DFT results

According to rev-vdW-DF2, atomic Si adsorbed on Si-terminated tetragonal MoSi2(112) precovered with 7.3 Si per nm² (cell cross-section 1.24 nm^2) (remark: this method missed its lab check on clean surfaces; the surface itself rearranges; the layer rearranges into a lower form than its reference; the search may have missed a lower arrangement of the layer) has a formation energy w.r.t. SiH4(g) + H2(g) of 0.30 eV and an adsorption energy relative to that on the clean surface (positive = destabilized) of 0.48 eV.

According to r²SCAN+rVV10, a tetragonal P4mm PbTiO3(001) ferroelectric capacitor with Pt(001) electrodes under short-circuit boundary conditions (17 cation planes thick, ending in TiO2, fcc Pt strained to fit the film, abrupt single-domain model, with Sn in place of all the outermost cations at its top interface, polarized away from the top interface) (remark: not checked against measurements) has a change in conduction band offset at the top electrode relative to the stoichiometric interface of -0.11 eV.

According to HSE06 on r²SCAN geometries, an O atom (bonded to 1 Ga and 3 Zn at 1.97 to 2.06 Å) in non-crystalline In–Ga–Zn oxide with [In]:[Ga]:[Zn] = 2:1:3 (undefected host, quenched structure no. 2) (remark: such values missed their lab check; a learned potential made the glass) has a C_Q(¹⁷O) of 3.64 MHz.

At the optB88-vdW//rev-vdW-DF2 level, the elementary step CH3NH* + * → CH2NH* + H* on Mo(321) (remark: not checked against measurements) shows a ΔE_rxn (species adsorbed separately) of -0.13 eV.

At the r²SCAN on HSE06 geometries level, the Sn_Si-V_Si complex in diamond cubic silicon (Fd-3m, No. 227) (q = 0, S = 1, approximate D3d symmetry) (remark: the ground state is unsure) shows a combined contribution of all silicon atoms to the net spin magnetisation of 2.03 electrons and a combined contribution of all tin atoms to the net spin magnetisation of -0.03 electrons.

At the ωB97M-V//ωB97X-D3(BJ) level, gaseous Ru(OMe)3 (name: trimethoxoruthenium) (remark: a ground state's spin is unsure) shows an energy change on structural relaxation of the anion after vertical electron attachment of -0.46 eV.

According to LAK with a full core hole on r²SCAN geometries, an O atom (neighbours Ga at 1.89 Å (which has 4 O), Zn at 2.17 Å (4 O), In at 2.18 Å (5 O), In at 2.32 Å (5 O); 2.42 Å from the defect) at an O vacancy (charge +2; the missing O was bonded to 2 In, 1 Ga and 1 Zn; nearest metals Zn at 1.9 Å, In at 2.3 Å, In at 2.5 Å, Ga at 2.5 Å and Ga at 3.6 Å) in amorphous In-Ga-Zn oxide (In:Ga:Zn = 10:1:1) (1 eV broadening, energy scale calibrated to ZnO's measured peak) (remark: not checked against measurements; a learned potential made the glass) has an O K-edge σ_abs at peak 1 of 3 of 1.00 Mb, an O K-edge XAS peak cross-section (peak 2 of 3) of 0.92 Mb and a σ_abs at the 3rd of 3 O K-edge peaks of 0.52 Mb.

According to DFT (r2SCAN), an O atom (neighbours Ga at 1.82 Å (which has 4 O), Zn at 2.01 Å (5 O), In at 2.03 Å (5 O)) in amorphous In-Ga-Zn oxide (In:Ga:Zn = 4:2:3) (defect-free, quenched sample 4) (remark: not checked against measurements; a learned potential made the glass) has an initial-state contribution to the O 1s binding energy shift from the average over O atoms in the defect-free film of -0.04 eV.

According to HSE06 ΔSCF on r²SCAN+rVV10 geometries, an F atom (bonded to Si of the surface) of reacted hexafluorobutadiene (split into C4F5 (on N) and F (on Si)) on NH2/NH-terminated a-Si3N4 (4.3 NH2 nm⁻², 4.3 NH nm⁻²) (adsorbate coverage of 0.86 per nm²) (remark: not checked against measurements; one small patch, and a learned potential made the glass; the surface is metastable, as it has a lower form; other products may be lower) has a shift in fluorine 1s binding energy from that of fluorine bonded to carbon at a distance of 1.31 Å in C4F6 vapour of -5.23 eV.

At the PBEsol (partly with r²SCAN force constants) + T-matrix and Boltzmann transport level, Bi_Si in zinc-blende GeSi (F-43m, No. 216) (ordered host, 1×10²⁰ defects per cm³ in charge state +1, excluding free-carrier scattering) (remark: the same calculation in r2SCAN missed its lab check on dopants that give free carriers; from a small supercell, whose images affect the defect strongly; the real, disordered material conducts heat much less well) shows an average phonon-defect scattering rate at 0.5 THz due to force-constant changes only of 0.0033 ns⁻¹, an average phonon-defect scattering rate at 1 THz due to force-constant changes only of 0.064 ns⁻¹, an average phonon-defect scattering rate at 1.5 THz due to force-constant changes only of 0.56 ns⁻¹, an average phonon-defect scattering rate at 2 THz due to force-constant changes only of 12 ns⁻¹, an average phonon-defect scattering rate at 3 THz due to force-constant changes only of 38 ns⁻¹ and an average phonon-defect scattering rate at 4 THz due to force-constant changes only of 30 ns⁻¹.

According to LAK on r²SCAN geometries, an In atom (bonded to 5 O at 2.04 to 2.19 Å) in non-crystalline In–Ga–Zn oxide with [In]:[Ga]:[Zn] = 2:2:1 (undefected host, quenched structure no. 7) (remark: such values missed their lab check, which had only other elements; a learned potential made the glass; the sign means little, as η is near 1) has a ¹¹⁵In quadrupolar coupling constant C_Q of -296 MHz.

According to hybrid DFT (HSE06), F_O in rutile titanium dioxide (P42/mnm, No. 136) (charge 0, spin 1/2, about Cs symmetry, nucleus: Ti with 6 O at 1.88 to 2.01 Å, 2.84 Å from the atom with the most spin) has an atomic spin population (Voronoi partitioning) of 0.092 electrons, a l = 0 projected spin population in the atom's PAW sphere of 0.002 electrons and an atomic d spin population ρd (PAW sphere) of 0.091 electrons.

According to r²SCAN + Boltzmann transport with a constant mean free path, Pd2Al (Pnma, No. 62) (at the r2SCAN equilibrium geometry, lattice constants ordered b < a < c) (remark: this method missed its lab check; the mean Hall coefficient's sign depends on the scattering that is assumed; the bands' parts of the mean Hall coefficient nearly cancel, so unequal scattering could change even its sign) has an ordinary Hall effect (OHE) coefficient in a weak a-axis magnetic field at 295 K (negative for electrons) of 0.812 ×10⁻¹⁰ m³/C, an ordinary Hall coefficient for B ∥ b and ωcτ ≪ 1 at 295 K (RH < 0 for electrons) of -1.70 ×10⁻¹⁰ m³/C, a 295 K low-field ordinary Hall coefficient (B along c, electrons negative, holes positive) of 0.012 ×10⁻¹⁰ m³/C and a direction-averaged initial slope dρ_H/dB of the ordinary Hall resistivity at 295 K (negative if electron-like) of -0.290 ×10⁻¹⁰ m³/C.

At the RPBE//rev-vdW-DF2 level, the reaction SiH3I(a) → SiH2I(a) + H(a) on PtSi(011), Si termination, b < a < c axis convention (remark: the reactant is unbound in this method, so this means little) shows an Ea from the adsorbed reactant of 0.31 eV.

According to scalar-relativistic ωB97M-V, an isolated pair of neutral Ne and Hg atoms (lowest electronic state found, head-on collision, by centre-of-mass energy) (remark: not checked against measurements) has a r_min at 1 eV of 2.184 Å, a r_min at 3 eV of 1.879 Å, a r_min at 10 eV of 1.560 Å, a r_min at 30 eV of 1.291 Å, a r_min at 100 eV of 1.005 Å and a r_min at 300 eV of 0.759 Å.

At the ωB97M-V//ωB97X-D3(BJ) level, the gas-phase ion-pair formation e⁻ + SbH2(SiMe3) → SbH2⁻ + SiMe3⁺ + e⁻ (remark: not checked against measurements) shows a minimum energy thermochemically required for the reaction at 0 K of 7.38 eV.